- clean Ru(0001) vs. amorphous Al₂O₃ with 7.2 OH/nm², initial uptake of tricarbonyl(trimethylenemethane)ruthenium after the inhibitor aniline (100 Pa; a full layer wherever it stays), precursor pressure of 10 Pa: transition-state theory on rev-vdW-DF2//r²SCAN+rVV10 (no better than guessing on published processes) (remark: this method missed its lab check on sticking probabilities; first steps on ideal surfaces, not a film's selectivity; one patch of a glass that a learned potential made; the limits are for a further step that takes 1 s or no time; the slab has a lower form; this approach missed its lab check on selectivity; uptake on Ru(0001) may be too high) lower bound on log10 of the ratio of uptake rates, Ru(0001) to Al₂O₃, at 150 °C 9.8, lower bound on log10 of the ratio of uptake rates, Ru(0001) to Al₂O₃, at 250 °C 9.0, lower bound on log10 of the ratio of uptake rates, Ru(0001) to Al₂O₃, at 350 °C 8.5, upper estimate of log10 of the uptake rate on Ru(0001) relative to Al₂O₃ at 150 °C 13.6, upper estimate of log10 of the uptake rate on Ru(0001) relative to Al₂O₃ at 250 °C 12.2, upper estimate of log10 of the uptake rate on Ru(0001) relative to Al₂O₃ at 350 °C 12.0